We ran optB88-vdW//PBE0-D3(BJ) on the gas-phase reaction Nb(N(CH3)2)5 → Nb(N(CH3)2)4 + N(CH3)2 (remark: not checked against measurements) and found that its enthalpy of reaction at 298 K is 238.6 kJ/mol.

When the gas-phase ligand-exchange reaction NbI<sub>5</sub> + AlH(CH<sub>3</sub>)<sub>2</sub> → NbHI<sub>4</sub> + Al(CH<sub>3</sub>)<sub>2</sub>I is calculated with ωB97M-V//ωB97X-D3(BJ) (remark: not checked against measurements), the ΔH<sub>rxn</sub> at 298 K is -91.5 kJ/mol, the ΔG of reaction at 100 °C and 1 bar is -95.6 kJ/mol, the ΔG of reaction at 200 °C and 1 bar is -96.9 kJ/mol, the ΔG of reaction at 300 °C and 1 bar is -98.3 kJ/mol and the ΔG of reaction at 400 °C and 1 bar is -99.6 kJ/mol.

We ran PW6B95-D3(BJ)//ωB97X-D3(BJ) on gas-phase ligand exchange between Pt(acac)2 and Zn(C<sub>2</sub>H<sub>5</sub>)<sub>2</sub> to give Pt(C<sub>2</sub>H<sub>5</sub>)(acac) and Zn(C<sub>2</sub>H<sub>5</sub>)(acac) (acac: acetylacetonate) (remark: not checked against measurements; a species has a lower, rearranged form) and found that its ΔH<sub>rxn</sub> at 298 K is -30.4 kJ/mol.

We ran ωB97M-V//ωB97X-D3(BJ) on the gas-phase reaction MoH2Cp2 + Si(OH)(NH2)3 → MoH2(OSi(NH2)3)Cp + CpH (second reactant: a molecular model of a silanol on nitride; surface modeled: silicon nitride) (remark: not checked against measurements) and found that its ΔH<sub>rxn</sub> at 298 K is 131.8 kJ/mol, its ΔG of reaction at 100 °C and 1 bar is 127.5 kJ/mol, its ΔG of reaction at 200 °C and 1 bar is 127.3 kJ/mol, its ΔG of reaction at 300 °C and 1 bar is 127.3 kJ/mol and its ΔG of reaction at 400 °C and 1 bar is 127.6 kJ/mol.

When the reaction TiF<sub>4</sub>(g) + SiH<sub>2</sub>Cl<sub>2</sub>(g) → Ti(SiHCl<sub>2</sub>)F<sub>3</sub>(g) + HF(g) is calculated with ωB97M-V//ωB97X-D3(BJ) (remark: not checked against measurements), the ΔH<sub>rxn</sub> at 298 K is 195.4 kJ/mol, the ΔG of reaction at 100 °C and 1 bar is 193.5 kJ/mol, the ΔG of reaction at 200 °C and 1 bar is 194.0 kJ/mol, the ΔG of reaction at 300 °C and 1 bar is 194.6 kJ/mol and the ΔG of reaction at 400 °C and 1 bar is 195.2 kJ/mol.

We ran r²SCAN+rVV10//PBE0-D3(BJ) on the gas-phase reaction Zn(C2H5)F → ZnHF + C2H4 (remark: not checked against measurements) and found that its enthalpy of reaction at 298 K is 114.6 kJ/mol.

We ran ωB97M-V//PBE0-D3(BJ) on the gas-phase reaction Al(N(CH3)2)2I → Al(N(CH3)2)2 + I (remark: not checked against measurements) and found that its enthalpy of reaction at 298 K is 361.6 kJ/mol.

We ran r²SCAN-D4//ωB97X-D3(BJ) on gas-phase HI activation by Ru(CO)<sub>4</sub> through oxidative addition to yield RuHI(CO)<sub>4</sub> (remark: the same calculation in ωB97M-V missed its lab check on transition metals' reaction enthalpies) and found that its ΔH<sub>rxn</sub> at 298 K is -168.6 kJ/mol.

When the gas-phase reaction Ni(MeCp)2 + NH3 → Ni(MeCp)(NH2) + MeCpH is calculated with ωB97M(2)//PBE0-D3(BJ) (remark: not checked against measurements), the enthalpy of reaction at 298 K is 148.1 kJ/mol.

When the gas-phase reaction La(iPr-fmd)3 + HF → LaF(iPr-fmd)2 + HiPr-fmd (iPr-fmd: N,N'-diisopropylformamidinato) is calculated with ωB97M(2)//PBE0-D3(BJ) (remark: not checked against measurements), the enthalpy of reaction at 298 K is -32.7 kJ/mol.

When the gas-phase reaction WOBr3 → WOBr2 + Br is calculated with PBE0-D3(BJ) (remark: not checked against measurements; a ground state's spin is unsure), the enthalpy of reaction at 298 K is 304.1 kJ/mol and the reaction entropy at 298 K and 1 bar is 129 J/(mol K).

When the gas-phase reaction ZnH(iBu) → Zn + isobutane is calculated with PBE0-D3(BJ) (remark: not checked against measurements), the enthalpy of reaction at 298 K is -40.0 kJ/mol and the reaction entropy at 298 K and 1 bar is 103 J/(mol K).

We ran ωB97M-V//PBE0-D3(BJ) on the gas-phase reaction cod → cyclo[CH2CHCHCH2CHCHCHCH] + H2 (cod: 1,5-cyclooctadiene) (remark: not checked against measurements) and found that its enthalpy of reaction at 298 K is 110.1 kJ/mol.

When the reaction TiBr<sub>4</sub>(g) + Si<sub>2</sub>Cl<sub>6</sub>(g) → Ti(SiCl<sub>3</sub>)Br<sub>3</sub>(g) + SiBrCl<sub>3</sub>(g) is calculated with ωB97M-V//ωB97X-D3(BJ) (remark: not checked against measurements), the ΔH<sub>rxn</sub> at 298 K is 55.9 kJ/mol, the ΔG of reaction at 100 °C and 1 bar is 51.0 kJ/mol, the ΔG of reaction at 200 °C and 1 bar is 49.8 kJ/mol, the ΔG of reaction at 300 °C and 1 bar is 48.6 kJ/mol and the ΔG of reaction at 400 °C and 1 bar is 47.5 kJ/mol.

When the gas-phase reaction AsH2(NMe2) → AsH3 + MeN=CH2 is calculated with CCSD(T)//PBE0-D3(BJ) (remark: not checked against measurements), the enthalpy of reaction at 298 K is 58.2 kJ/mol.

When the gas-phase reaction CH3CHCHCCH → CH2CCHCCH + H2 is calculated with ωB97M(2)//PBE0-D3(BJ) (remark: not checked against measurements), the enthalpy of reaction at 298 K is 187.9 kJ/mol.

We ran r²SCAN+rVV10//PBE0-D3(BJ) on the gas-phase reaction Al(CH3CH(CH2)CH3)2Cp → Al(CH3CH(CH2)CH3)Cp + CH3CH(CH2)CH3 (remark: not checked against measurements) and found that its enthalpy of reaction at 298 K is 279.4 kJ/mol.

When the gas-phase reaction (CH3)3CNH2 → CH3C(CH3)NH2 + CH3 is calculated with ωB97M(2)//PBE0-D3(BJ), the enthalpy of reaction at 298 K is 349.3 kJ/mol.

When the gas-phase reaction Rh(C5Me5)(cod) + H2 → RhH(cod) + C5Me5H (cod: 1,5-cyclooctadiene) is calculated with ωB97M(2)//PBE0-D3(BJ) (remark: not checked against measurements; far from the other functionals), the enthalpy of reaction at 298 K is 257.3 kJ/mol.

When the gas-phase reaction Ga(NEt2)3 + HF → GaF(NEt2)2 + HNEt2 is calculated with ωB97M-V//PBE0-D3(BJ) (remark: not checked against measurements), the enthalpy of reaction at 298 K is -62.1 kJ/mol, the G(products) − G(reactants) at 298 K and 1 bar is -79 kJ/mol, the G(products) − G(reactants) at 500 K and 1 bar is -92 kJ/mol and the G(products) − G(reactants) at 700 K and 1 bar is -103 kJ/mol.

When the gas-phase reaction AsH2Ph → AsH + C6H6 is calculated with CCSD(T)//PBE0-D3(BJ) (remark: not checked against measurements), the enthalpy of reaction at 298 K is 123.1 kJ/mol.

When the gas-phase ligand exchange WH2Cp2 + AlCl3 → WHCp2Cl + AlHCl2 is calculated with PW6B95-D3(BJ)//ωB97X-D3(BJ) (remark: not checked against measurements), the ΔH<sub>rxn</sub> at 298 K is 75.0 kJ/mol.

We ran ωB97M-V//ωB97X-D3(BJ) on the ligand redistribution IrCl3(g) + Al(CH3)3(g) → Ir(CH3)Cl2(g) + Al(CH3)2Cl(g) (remark: not checked against measurements; strong spin-orbit coupling is left out) and found that its ΔH<sub>rxn</sub> at 298 K is -167.6 kJ/mol, its ΔG of reaction at 100 °C and 1 bar is -170.5 kJ/mol, its ΔG of reaction at 200 °C and 1 bar is -171.6 kJ/mol, its ΔG of reaction at 300 °C and 1 bar is -172.7 kJ/mol and its ΔG of reaction at 400 °C and 1 bar is -173.9 kJ/mol.

When the gas-phase reaction WCl5 + Si(NH2)4 → W(NH2)Cl4 + SiCl(NH2)3 (second reactant: a molecular model of an amino group; surface modeled: silicon nitride) is calculated with CCSD(T)//ωB97X-D3(BJ) (remark: not checked against measurements; strong spin-orbit coupling is left out), the ΔH<sub>rxn</sub> at 298 K is -68.4 kJ/mol.

When gas-phase NH<sub>3</sub> activation by Ru(CH<sub>2</sub>CHCHCH<sub>2</sub>)(CO)<sub>2</sub> through oxidative addition to yield RuH(CH<sub>2</sub>CHCHCH<sub>2</sub>)(NH<sub>2</sub>)(CO)<sub>2</sub> is calculated with PBE0-D3(BJ)//ωB97X-D3(BJ) (remark: the same calculation in ωB97M-V missed its lab check on transition metals' reaction enthalpies; a species has a lower, rearranged form), the ΔH<sub>rxn</sub> at 298 K is 40.0 kJ/mol.

When the gas-phase reaction Ta((CH3)3CN)(N(CH3)2)3 → Ta(N(CH3)2)3 + (CH3)3CN is calculated with rev-vdW-DF2//PBE0-D3(BJ) (remark: not checked against measurements; a species has a lower, rearranged form), the enthalpy of reaction at 298 K is 587.0 kJ/mol.

When the gas-phase reaction BH2Br → BH + HBr is calculated with CCSD(T)//PBE0-D3(BJ) (remark: not checked against measurements), the enthalpy of reaction at 298 K is 413.2 kJ/mol.

When the gas-phase reaction Hf(N(CH3)2)3Cp + SiH(NH2)3 → HfH(N(CH3)2)2Cp + Si(NH2)3(N(CH3)2) (second reactant: a molecular model of a hydride on nitride; surface modeled: silicon nitride) is calculated with r²SCAN-D4//ωB97X-D3(BJ) (remark: not checked against measurements), the ΔH<sub>rxn</sub> at 298 K is 18.5 kJ/mol.

We ran r²SCAN-D4//PBE0-D3(BJ) on the gas-phase reaction SbH2(OtBu) → SbH + tBuOH (remark: not checked against measurements) and found that its enthalpy of reaction at 298 K is 87.2 kJ/mol.

When the gas-phase reaction Rh(allyl)(C2H4)2 + NH3 → Rh(NH2)(C2H4)2 + propene is calculated with ωB97M(2)//PBE0-D3(BJ) (remark: not checked against measurements), the enthalpy of reaction at 298 K is 122.4 kJ/mol.

We ran r²SCAN-D4//PBE0-D3(BJ) on the gas-phase reaction PI3 + NH3 → PI2(NH2) + HI (remark: not checked against measurements) and found that its enthalpy of reaction at 298 K is 19.2 kJ/mol.

We ran CCSD(T)//PBE0-D3(BJ) on the gas-phase reaction MoBr4 + SiH4 → MoHBr3 + SiH3Br (remark: not checked against measurements) and found that its enthalpy of reaction at 298 K is 33.7 kJ/mol.